Task: estimate the PBEsol result for fluorite-type SiO2 (space group Fm-3m, cubic).
Answer: energy difference ΔE with respect to the P3221 phase 1120 meV atom⁻¹